First-principles data

Calculations on KBiO3 (P-31c, #163) with HSE06 yield a net spin moment of 0.00 μB per atom.

Calculations on LiMnCoSn (F-43m, #216) with r2SCAN yield a net spin moment of 0.00 μB per atom.

With r2SCAN, we obtain for NaHf5Ti2Si7Te7 (C2/c, #15) a net spin moment of 0.00 μB per atom.

Calculations on K6TeS2 (Immm, #71) with HSE06 yield a net spin moment of 0.00 μB per atom.

With r2SCAN+rVV10, we obtain for ScZrBi2 (R-3m, #166) a net spin moment of 0.00 μB per atom.

Calculations on HfPtGa (F-43m, #216) with r2SCAN yield a net spin moment of 0.24 μB per atom.

Calculations on PtTi11O24 (Cm, #8) with r2SCAN yield a net spin moment of 0.00 μB per atom.

With r2SCAN, we obtain for Mn4ScN5 (I4/m, #87) a net spin moment of 0.00 μB per atom.

With r2SCAN+rVV10, we obtain for K27NaLi4Si32 (R3, #146) a net spin moment of 0.00 μB per atom.

Calculations on La3Y2Ga3O12 (Ia-3d, #230) with r2SCAN yield a net spin moment of 0.00 μB per atom.

With r2SCAN+rVV10, we obtain for MgCdZnS3 (Cc, #9) a net spin moment of 0.00 μB per atom.

Calculations on ThSiO (Cmcm) with r2SCAN yield a net spin moment of 0.00 μB per atom.

Calculations on KAg23Ni7InF48 (P1) with r2SCAN+U yield a net spin moment of 0.09 μB per atom.

Calculations on La4Ni2O9 (P42/nnm) with r2SCAN+U (remark: the magnetic order is undecided) yield a net spin moment of 0.13 μB per atom.

With r2SCAN, we obtain for Ag3PbZn2O6 (C2/m, #12) a net spin moment of 0.00 μB per atom.

With r2SCAN, we obtain for CsSc2Te2 (I4/mmm, #139) (remark: the magnetic order is undecided) a net spin moment of 0.60 μB per atom.

Calculations on NaSr3Hf2Ta3N10 (P1, #1) with r2SCAN yield a net spin moment of 0.00 μB per atom.

With r2SCAN+U, we obtain for FeThO3 (Pnma) a net spin moment of 0.00 μB per atom.

With r2SCAN+rVV10, we obtain for Tl3Ga3SiSe8 (P-42c, #112) a net spin moment of 0.00 μB per atom.

Calculations on ScNb3O6 (P6_322, #182) with r2SCAN yield a net spin moment of 0.00 μB per atom.

With r2SCAN, we obtain for Ba4AgTa3O12 (Im-3m, #229) a net spin moment of 0.00 μB per atom.

Calculations on LuY3Ti4O14 (C2/c, #15) with r2SCAN yield a net spin moment of 0.00 μB per atom.

Calculations on Mn2AlSiAs4 (I-4, #82) with r2SCAN yield a net spin moment of 1.12 μB per atom.

With r2SCAN+rVV10, we obtain for Na2ZrGe2O7 (P-1, #2) a net spin moment of 0.00 μB per atom.